Calculated properties

bare tetragonal SrTiO3(001), SrO-ended, recoil ejection of Sr from the surface, PKA: Sr with 8 Sr–O bonds to the surface, depth from topmost atom: 0.19 Å, E_PKA = 11.77 eV, direction: outward normal, cell: 1.21 nm², temperature: 0 K, one trajectory by r²SCAN molecular dynamics -> atomic-sphere-projected spin magnetic moment of the strontium at 102.47 fs into the trajectory 0.08 μB, atomic-sphere-projected spin magnetic moment of the strontium at 132.47 fs into the trajectory 0.07 μB, atomic-sphere-projected spin magnetic moment of the strontium at 171.47 fs into the trajectory 0.03 μB